Within r2SCAN+rVV10, C20H18O (P-1) is found to have an average C Bader charge of 0.02 e, an average H Bader charge of 0.04 e and an average O Bader charge of -1.22 e.

Ba$_{3}$As$_{2}$S$_{8}$ (P2$_{1}$/c) was studied in r2SCAN+rVV10, where its average Ba Bader charge equals 1.54 e, its average As Bader charge equals 1.18 e and its average S Bader charge equals -0.87 e.

Within r2SCAN+rVV10, Tl2AgGeCl5 (Cmc21) is found to have an average Tl Bader charge of 0.75 e, an average Ag Bader charge of 0.56 e, an average Ge Bader charge of 1.16 e and an average Cl Bader charge of -0.65 e.

Within r2SCAN+rVV10, Cs2NaYBr6 (P21/c) is found to have an average Cs Bader charge of 0.87 e, an average Na Bader charge of 0.87 e, an average Y Bader charge of 2.09 e and an average Br Bader charge of -0.78 e.